HSE06 ΔSCF on r2SCAN+rVV10 geometries run on bare (1̄11) surface of monoclinic HfO₂, S atom (bonded to H and C, and to Hf of the surface; donating an H bond to O) of intact adsorbed MeSH, coverage 0.76 per nm² (remark: its lab check passed, but had no case like this; at best metastable, as a reacted form is lower) finished: S 2p3/2 binding energy (referenced to the vacuum level of the adsorbate-free surface, calibrated to one measured line) = 168.73 eV
r2SCAN run on ZrC (zirconium carbide) (space group Fm3̄m), vacancy-mediated gold diffusion, on Zr's site, paired with a vacancy of Zr (remark: not checked against measurements) finished: Eb(solute–vacancy), with Eb > 0 for attraction = 3.26 eV
rev-vdW-DF2 run on OH adsorbed on bare tetragonal W2N(001), of the β-Mo2N type, coverage 0.68 per nm², intact (remark: the clean slab may have lower forms; the surface is metastable, as it has a lower form; a bond of the surface opens) finished: shortest O_ads–W_surf bond distance = 2.16 Å
r2SCAN run on hexagonal gallium nitride, Os(Ga), in its lowest form at each charge (remark: not checked against measurements) finished: algebraically smallest eigenvalue of Pij, the elastic dipole tensor, in the +2 charge state with EF at the valence-band edge (positive if the crystal expands) = 1.2 eV, middle eigenvalue of the elastic dipole tensor, charge state +2, EF at the valence band maximum (positive for lattice expansion) = 9.3 eV, maximum principal elastic dipole, charge +2, EF − E_VBM = 0 (positive for expansion) = 10.1 eV
r2SCAN ΔSCF run on amorphous InGaZnO_x (In/Ga/Zn molar ratio 1/1/4), O atom (of those within 4 Å) whose 1s level changes most at interstitial H (charge -1) (remark: not checked against measurements; a learned potential made the glass; without the cell's charged background, about 0.2 eV higher per unit of positive charge; some sites include a lasting rearrangement of the glass; most sites probably have a lower form) finished: mean core-level binding-energy shift ΔEB of O 1s (5 sites bonded to 1 In and 3 Zn, zero at the O average of the defect-free film) = -0.50 eV
HSE06 (partly with r2SCAN force constants) + T-matrix and Boltzmann transport run on α-gallium(III) oxide (space group R3̄c), Znᵢ, charge +2, no free-carrier scattering, 1e20 defects/cm³, averaged over directions (remark: the same calculation in r2SCAN missed its lab check on dopants that give free carriers; the defect's scattering is probably a little low) finished: lattice contribution to the thermal conductivity at 200 K = 17.9 W/m·K, lattice contribution to the thermal conductivity at 400 K = 9.05 W/m·K, lattice contribution to the thermal conductivity at 600 K = 6.26 W/m·K
ωB97X-D3(BJ) run on CuI + SiCl₂ → Cu(SiCl₂I) (insertion, gas phase) finished: Cu···I distance for the cleaved bond in the product = 3.85 Å, Mayer bond order (MBO) of the cleaved Cu–I bond in the product = 0.05, length of the newly formed Cu–Si bond in the product = 2.23 Å, Mayer bond order of the new Cu-Si bond in the product = 1.04, length of the newly formed Si–I bond in the product = 2.43 Å, Mayer bond order of the new Si-I bond in the product = 1.14
DD-PBE0 on HSE06 geometries run on 4H-SiC (space group P63mc), Mg on Si's site next to Mg on Si's site, 4H polytype, charge -1, spin 3/2, on the hexagonal site of Si and the quasi-cubic site of Si, about C1 symmetry, nucleus: Mg with 4 C at 2.05 to 2.17 Å, part of the defect, 2.07 Å from the atom with the most spin (remark: the isotropic part lacks core polarization) finished: A_iso(²⁵Mg) = 2.38 MHz, b(²⁵Mg) = (A∥ − a)/2 = 0.95 MHz
HSE06 on r2SCAN geometries run on GaAs (gallium arsenide) (space group F4̄3m), Ga-site Au at the As core of the vacancy-type Frank partial dislocation, Burgers vector 1/3⟨111⟩, line along ⟨110⟩, fault plane (111), lowest core structure found, one defect per 16.0 Å of line (remark: the same calculation in r2SCAN missed its lab check in Si; the clean core has a lower form, which was corrected for; the core shifts or is rebuilt, so it depends on the defects' spacing) finished: dislocation binding energy for a Fermi level 0.26 eV above the valence band maximum, positive if attractive = 2.33 eV, dislocation binding energy for a Fermi level 1.22 eV above the valence band maximum, positive if attractive = 1.10 eV
r2SCAN run on rutile SnO2 (space group P42/mnm), Cu on Sn's site, net spin 3 μB at charge 0 and 2 μB at charge -1 (remark: the spin is unsure; this method missed its lab check) finished: charge-state transition level (0/1−) referenced to the VBM = 0.19 eV, charge-state transition level (0/1−) under the CBM = 1.58 eV
r2SCAN run on Si2CN4 (space group Aea2), Sr on Si's site finished: no. of unpaired e⁻ (charge -1) = 1, no. of unpaired e⁻ (charge -2) = 0.0
r2SCAN ΔSCF on r2SCAN+rVV10 geometries run on fluorinated w-ZnO(101̄0), 11.9 F nm⁻², surface Zn atom (bonded to O and 2 F, and to 2 F of the adsorbate; 2.7 Å below the adsorbate-free surface's top heavy atom) beside reacted WF6 (split into F5W (on O and Zn) and F (on Zn)), coverage 0.75 per nm² (remark: its lab check passed, but had no case like this; the surface is metastable, as it has a lower form; other products may be lower) finished: Zn 2p3/2 chemical shift referenced to the substrate's own Zn 2p3/2 line = 1.16 eV, Zn 2p3/2 CLS in the initial-state approximation, relative to the substrate peak = 0.44 eV, screening component of the substrate-referenced zinc 2p3/2 binding-energy shift = 0.72 eV